LDA gives triclinic C10H14MgN4O8 [P-1, No. 2] (at 1 GPa) (remark: doubtful) a direction-averaged hole mass mh (harmonic mean) of 7.131 m0.
LDA predicts that CaAg2S2 [P-3m1] (at 10 GPa) has a direction-averaged hole mass mh (harmonic mean) of 0.362 m0 and a median of the optical transition energies of 4.884 eV.
r²SCAN gives monoclinic K2TiBr4I2 [C2/m, No. 12] (at 3 GPa) a direction-averaged hole mass mh (harmonic mean) of 0.854 m0 and a median of the optical transition energies of 4.009 eV.
PBEsol gives Y6ScInN8 [P2/m] (+0.8% uniaxial strain along [100]) a direction-averaged hole mass mh (harmonic mean) of 0.431 m0, an E_strained − E_unstrained of 0.733 meV per atom and a uniaxial stress (tension positive) of 2.236 GPa.